r²SCAN gives Au<sub>2</sub>Ag<sub>5</sub>Ge (Pbam) a nearest neighbours (Au–Ge) of 2.82 Å and a nearest neighbours (Ag–Ag) of 2.86 Å.
r²SCAN predicts that Sn<sub>2</sub>Ga<sub>2</sub>Ca<sub>3</sub> (Immm) has a nearest neighbours (Ga–Ga) of 2.39 Å, a nearest neighbours (Ga–Sn) of 2.67 Å and a nearest neighbours (Ca–Ga) of 3.22 Å.
r2SCAN+U predicts that IrNiSbO<sub>6</sub> (P4<sub>2</sub>nm) has a nearest neighbours (Ir–O) of 1.93 Å, a nearest neighbours (Sb–O) of 1.98 Å and a nearest neighbours (Ni–O) of 2.00 Å.
r²SCAN gives AlGaFe<sub>2</sub>Mn<sub>2</sub>W<sub>2</sub> (P-4m2) a nearest neighbours (Fe–Al) of 2.58 Å, a nearest neighbours (Mn–Ga) of 2.58 Å, a nearest neighbours (W–Fe) of 2.58 Å and a nearest neighbours (W–Mn) of 2.58 Å.
r2SCAN+rVV10 gives Cd3MnTe4 (Pmm2) a nearest neighbours (Mn–Te) of 2.72 Å and a nearest neighbours (Cd–Te) of 2.82 Å.
r2SCAN+rVV10 predicts that NbAgTl<sub>2</sub>S<sub>4</sub> (Fddd) has a nearest neighbours (Nb–S) of 2.29 Å, a nearest neighbours (Ag–S) of 2.55 Å and a nearest neighbours (Tl–S) of 3.18 Å.
r²SCAN gives AuPt<sub>6</sub>W (P4/mmm) a nearest neighbours (Pt–Pt) of 2.72 Å, a nearest neighbours (W–Pt) of 2.72 Å and a nearest neighbours (Pt–Au) of 2.81 Å.
r²SCAN gives PdRh<sub>9</sub>Nb<sub>2</sub> (P4/mmm) a nearest neighbours (Nb–Rh) of 2.68 Å, a nearest neighbours (Rh–Rh) of 2.71 Å and a nearest neighbours (Rh–Pd) of 2.73 Å.
r²SCAN predicts that Cu<sub>4</sub>Zr<sub>2</sub>ScSi<sub>4</sub> (Immm) has a nearest neighbours (Cu–Si) of 2.35 Å, a nearest neighbours (Sc–Si) of 2.79 Å and a nearest neighbours (Zr–Si) of 2.83 Å.
r2SCAN+rVV10 gives C<sub>4</sub>H<sub>3</sub>N<sub>3</sub>O<sub>4</sub> (P2<sub>1</sub>/c) a nearest neighbours (H–N) of 1.03 Å, a nearest neighbours (C–H) of 1.08 Å, a nearest neighbours (C–O) of 1.22 Å, a nearest neighbours (O–N) of 1.23 Å and a nearest neighbours (C–C) of 1.37 Å.
r²SCAN gives PuNpNa<sub>2</sub>S<sub>4</sub> (P2/m) a nearest neighbours (Np–S) of 2.81 Å, a nearest neighbours (Pu–S) of 2.81 Å and a nearest neighbours (Na–S) of 2.95 Å.
r2SCAN+rVV10 gives C3H5BrCuN3S (P21/c) a nearest neighbours (N–H) of 1.02 Å, a nearest neighbours (C–H) of 1.08 Å, a nearest neighbours (C–N) of 1.30 Å, a nearest neighbours (C–S) of 1.70 Å, a nearest neighbours (Cu–S) of 2.27 Å and a nearest neighbours (Cu–Br) of 2.47 Å.
r²SCAN gives V12InAl3 (Pmmm) a nearest neighbours (V–V) of 2.36 Å, a nearest neighbours (V–Al) of 2.68 Å and a nearest neighbours (V–In) of 2.76 Å.
r²SCAN gives Cu<sub>3</sub>SrSi (P4/nmm) a nearest neighbours (Cu–Si) of 2.38 Å and a nearest neighbours (Sr–Cu) of 3.16 Å.
r²SCAN gives Sn<sub>4</sub>Ag<sub>3</sub>CuSr<sub>2</sub> (P-4m2) a nearest neighbours (Ag–Sn) of 2.71 Å, a nearest neighbours (Cu–Sn) of 2.71 Å and a nearest neighbours (Sr–Sn) of 3.54 Å.
r²SCAN gives Y6CAs2 (P21/c) a nearest neighbours (Y–C) of 2.46 Å and a nearest neighbours (Y–As) of 2.90 Å.